Calculated properties

According to r2SCAN meta-GGA, orthorhombic Cu3MnAs2 (Pmma, orthorhombic) has a maximum local magnetic moment of 4.07 Bohr magnetons, a μ_0M of 0.00 T, a magnitude of the spin polarization at the Fermi level of 0.00 % and a ferromagnetic stabilization energy relative to the lowest competing magnetic order of -113.4 meV per magnetic atom.
According to r2SCAN meta-GGA, trigonal GeSi11C12 (P31m, trigonal) has an E_form of -0.24 eV/atom.
According to r2SCAN meta-GGA, hexagonal W2CuN3 (P-6m2, hexagonal) has a G of 112 GPa and a Young's modulus E of 298 GPa.
At the r2SCAN meta-GGA level, hexagonal RuW2N (P63/mmc, hexagonal) shows a bulk elastic modulus of 352 GPa.
At the r2SCAN meta-GGA level, tetragonal MoTi4B2HTe (P4/mbm, tetragonal) shows a G of 89 GPa and a Young's modulus E of 226 GPa.
According to r2SCAN meta-GGA, cubic Sn4Co3Sc9 (Pm-3m, cubic) has a G of 37 GPa and a Young's modulus E of 98 GPa.
According to r2SCAN+rVV10, orthorhombic AgCsI2 (Cmcm, orthorhombic) has a D_calc of 5.03 g/cc and an E_coh per atom of 2.74 eV/atom.
According to r2SCAN meta-GGA, the (01-11) surface of NiPd2 (P-3m1) has a work function of 4.94 eV.
At the HSE06 hybrid DFT level, monoclinic In2SeS2 (Cc, monoclinic) shows a computed energy gap of 1.48 eV.
According to G0W0@r2SCAN, orthorhombic KVO3·H2O (Pna21, orthorhombic) has a minimum direct band gap E_g (G0W0 on r2SCAN) of 5.70 eV and a r2SCAN-based G0W0 direct–fundamental gap difference of 0.08 eV.
At the HSE06+D3 level, tetragonal BaLi2GeTe4 (I-42m, tetragonal) shows a magnetic moment of 0.00 μ_B/atom.
According to r2SCAN+rVV10, rhombohedral ordered Ga0.5Al0.5Te (11-20) (R3m, rhombohedral) has a surface formation energy of 0.70 J/m2.
According to r2SCAN meta-GGA, monoclinic Gd8Si4O19 (P21, monoclinic) has a computed energy gap of 2.79 eV.
According to r2SCAN, with the LDA for the positron, Mg3AsN (Imma) has a positron bulk lifetime τ_b of 166 ps.
According to r2SCAN+U, monoclinic BiFeO4 (P2/c, monoclinic) has an E_form of -1.15 eV/atom.
At the r2SCAN+rVV10 level, monoclinic LiKSi10O21 (P2/c, monoclinic) shows a computed energy gap of 5.29 eV.